First-principles data

Calculations on CuPSe (space group C222_1, orthorhombic) with r2SCAN yield a ΔE_f of -0.2 eV atom⁻¹.